Calculated properties

| compound | symmetry | theory | formation energy [eV/atom] |
|---|---|---|---|
| Mg2NiAg3 | R-3m | TM | 0.0 |